At the r2SCAN-D4/SMD//B3LYP-D4 level, the wet-etch step in which aqueous F⁻ breaks the Hf-O bond of the HfO₂ cluster model Hf(OH)₃-OHf(OH)₃ (no further explicit waters, etchant at 1 mol/L, a path on which the metal first binds the new group) (remark: this method missed its lab check; the metal has fewer neighbors than in many solids, so may react far more easily than its film; the metal may hold too few waters; with so few waters the separated reactants lie too high, so the etchant seems too reactive; ωB97M-V's barriers on metals are below measured ones; forms with a further bridge, which can be much lower, were left out) shows a Gibbs energy barrier at 25 °C (largest rise from the reactants or any minimum reached first) of 98.3 kJ/mol and a log10 of the Eyring rate per bond in s⁻¹ (25 °C, 1 mol/L of etchant) of -4.4.
According to ωB97M-V/SMD//B3LYP-D4, the aqueous cleavage of the Si-Cl bond of Si(OSiH3)(OH)2-Cl (a cluster model of SiO2 with leftover Cl) by F⁻ (3 further explicit waters, etchant at 1 mol/L, associative path) (remark: this method missed its lab check) has a Gibbs energy barrier at 25 °C (largest rise from the reactants or any minimum reached first) of 23.5 kJ/mol, a log10 of the Eyring rate per bond in s⁻¹ (25 °C, 1 mol/L of etchant) of 8.7 and a log10 of the second-order Eyring rate constant per bond in L mol⁻¹ s⁻¹ (25 °C, dilute limit) of 8.7.
At the PBE0-D3(BJ)/SMD//B3LYP-D4 level, the aqueous cleavage of the In-O bond of In(OH)2(H2O)-OZn(OH)(H2O)2 (a cluster model of an oxide of In, Ga, Zn or Sn, such as IGZO or ITO) by oxalic acid (3 further explicit waters, etchant at 1 mol/L, an alternative to the lowest path found, a path on which the metal first binds the new group) (remark: this method missed its lab check; the metal has fewer neighbors than in many solids, so may react far more easily than its film; the metal may hold too few waters; ωB97M-V's barriers on metals are below measured ones; forms with a further bridge, which can be much lower, were left out) shows a Gibbs energy barrier at 25 °C (largest rise from the reactants or any minimum reached first) of 40.2 kJ/mol.
At the ωB97M-V/C-PCM//B3LYP-D4 level, the aqueous cleavage of the Ge-Te bond of GeH2(OH)-TeGeH3 (a cluster model of GeTe) by water (3 further explicit waters, in pure water, direct path with no adduct) (remark: this method missed its lab check) shows a Gibbs energy barrier at 25 °C (largest rise from the reactants or any minimum reached first) of 70.4 kJ/mol and a log10 of the Eyring rate per bond in s⁻¹ (25 °C, in pure water) of 0.5.
At the r2SCAN-D4/SMD//B3LYP-D4 level, HF₂⁻ attack on SiF₃-H in water leading to Si–H cleavage (3 further explicit waters, etchant at 1 mol/L, associative path) (remark: this method missed its lab check; rough, as its top isn't a saddle) shows a Gibbs energy barrier at 25 °C (largest rise from the reactants or any minimum reached first) of 26.4 kJ/mol and a log10 of the Eyring rate per bond in s⁻¹ (25 °C, 1 mol/L of etchant) of 8.2.
At the ωB97M-V/SMD//B3LYP-D4 level, the aqueous cleavage of the Zr-O bond of ZrF3-OZr(OH)3 (a cluster model of ZrO2) by acid hydrolysis with H3O⁺ (3 further explicit waters, etchant at 1 mol/L, hydrolysis) (remark: this method missed its lab check; the metal has fewer neighbors than in many solids, so may react far more easily than its film; the metal may hold too few waters; ωB97M-V's barriers on metals are below measured ones; forms with a further bridge, which can be much lower, were left out) shows a Gibbs energy barrier at 25 °C (largest rise from the reactants or any minimum reached first) of 52.6 kJ/mol and a log10 of the Eyring rate per bond in s⁻¹ (25 °C, 1 mol/L of etchant) of 3.6.
According to ωB97M-V/SMD//B3LYP-D4, the aqueous cleavage of the Si-F bond of Si(OSiH3)2(OH)-F (a cluster model of fluorinated SiO2) by OH⁻ (3 further explicit waters, etchant at 1 mol/L, associative path) (remark: this method missed its lab check) has a Gibbs energy barrier at 25 °C (largest rise from the reactants or any minimum reached first) of 61.2 kJ/mol, a log10 of the Eyring rate per bond in s⁻¹ (25 °C, 1 mol/L of etchant) of 2.1 and a log10 of the second-order Eyring rate constant per bond in L mol⁻¹ s⁻¹ (25 °C, dilute limit) of 7.1.
At the PBE0-D3(BJ)/SMD//B3LYP-D4 level, Si-O bond breaking (Ga silicate cluster: Si(OH)₃-OGa(OH)₂(H₂O), attacking species: H2O, solvent: water) (3 further explicit waters, in pure water, an alternative to the lowest path found, associative path) (remark: this method missed its lab check; the metal has fewer neighbors than in many solids, so may react far more easily than its film; the metal may hold too few waters; forms with a further bridge, which can be much lower, were left out) shows a Gibbs energy barrier at 25 °C (largest rise from the reactants or any minimum reached first) of 78.4 kJ/mol.